DFT results

## non-crystalline InGaZnO4 formed by cooling at 270 kelvin per picosecond, O atom (bonded to 2 Ga and 1 Zn; 2.67 Å from the defect) at an O vacancy holding one H (charge -1; as H on metal; the missing O was bonded to 1 In, 1 Ga and 2 Zn; nearest metals Ga at 1.9 Å, In at 2.2 Å, Zn at 2.2 Å, Zn at 2.7 Å and Zn at 3.6 Å)
r²SCAN results
remark: not checked against measurements; a learned potential made the glass; it may ionize in a larger cell; metals trap two of the electrons, and in HSE06 such forms are almost never as stable as charge +1; without the cell's charged background, about 0.2 eV higher per unit of positive charge; with the core hole its sign may differ
initial-state contribution to the O 1s binding energy shift from the average over O atoms in the defect-free film: -0.43 eV
initial-state O 1s core-level shift (CLS) from the same atom's binding energy in the pristine structure: 0.06 eV